DFT results

Within GGA-PBE, LiBeN (P2₁/c, monoclinic) is found to have a density of 1.94 g/cm³, an energy above competing phases of -114 meV/atom and a cohesive energy of 4.41 eV/atom.